{"formula": "β-chromium heminitride", "sg": "P-31m", "case": "In_Cr defect, 1 out of 18", "xc": "PBEsol", "substitution energy [eV]": 3.2}